r2SCAN+SOC predicts that TaMoN (tantalum molybdenum nitride) (No. 129) has a density of states within about 0.4 eV of the Fermi level of 0.260 states/eV per atom.